First-principles data

When amorphous In-Ga-Zn oxide (In:Ga:Zn = 5:1:3) (defect-free, quenched sample 5) is calculated with LAK ΔSCF on r²SCAN geometries (remark: such values missed their lab check; a learned potential made the glass), the change in the mean binding-energy difference O 1s less In 3d (relative to crystalline In2O3) is 0.01 eV, the change in the mean binding-energy difference O 1s less Ga 2p (relative to crystalline β-Ga2O3) is -0.29 eV and the change in the mean binding-energy difference O 1s less Zn 2p (relative to crystalline ZnO) is -0.37 eV.